First-principles data

Compound & System & Method & Remark & Minimum energy thermochemically required for the reaction at 0 K [eV] \\
\hline
gas-phase dissociative attachment (e + BH₃(NH₃) → H + BH₂(NH₃)⁻, anion made up of weakly associated fragments) & - & CCSD(T)//ωB97X-D3(BJ) & not checked against measurements & 2.78 \\
the gas-phase ion-pair formation e⁻ + ZrH3Cl → ZrH2Cl⁺ + H⁻ + e⁻ & - & ωB97M-V//ωB97X-D3(BJ) & not checked against measurements & 9.77 \\
gas-phase ion-pair formation e⁻ + Hhfac → hfac⁺ (rearranged) + H⁻ + e⁻ & parent molecule: hexafluoroacetylacetone (enol), hfac: the neutral radical of the hexafluoroacetylacetonato ligand & ωB97M-V//ωB97X-D3(BJ) & not checked against measurements & 13.41 \\
gas-phase ion-pair formation e⁻ + Zn(NEtMe) → Zn⁺ + NEtMe⁻ + e⁻ & - & r2SCAN-D4//ωB97X-D3(BJ) & not checked against measurements & 9.38 \\
gas-phase dissociative ionization e⁻ + BCl2(OiPr) → BCl(OiPr)⁺ + Cl + 2 e⁻ & - & ωB97M-V//ωB97X-D3(BJ) & not checked against measurements & 11.37 \\
the gas-phase dissociative electron attachment e⁻ + Nb(NtBu)H → Nb(NtBu) + H⁻ & - & ωB97M-V//ωB97X-D3(BJ) & not checked against measurements & 2.13 \\
gas-phase electron-impact dissociative ionization e + NbBr₃ → NbBr₂⁺ + Br + 2e & - & ωB97M-V//ωB97X-D3(BJ) & not checked against measurements & 11.51 \\
gas-phase EI fragmentation pathway AlF₃ + e⁻ → AlF₂ + F⁺ + 2e⁻ & - & CCSD(T)//ωB97X-D3(BJ) & not checked against measurements & 24.02 \\
process MoO₂HCl(g) + e⁻ → MoO₂H⁺(g, rearranged) + Cl(g) + 2e⁻ & - & PBE0-D3(BJ)//ωB97X-D3(BJ) & not checked against measurements & 12.39 \\
the gas-phase ion-pair formation e⁻ + FeF2(CO)3 → FeF2(CO)2⁻ + CO⁺ + e⁻ & - & PBE0-D3(BJ)//ωB97X-D3(BJ) & not checked against measurements; a ground state's spin is unsure & 12.17 \\
the gas-phase dissociative ionization e⁻ + PH(NHMe)2 → P(NHMe)2⁺ + H + 2 e⁻ & - & ωB97M-V//ωB97X-D3(BJ) & not checked against measurements & 8.76 \\
the gas-phase dissociative electron attachment e⁻ + AlMeCl2 → AlCl2 + CH3⁻ & - & r2SCAN-D4//ωB97X-D3(BJ) & not checked against measurements & 3.42 \\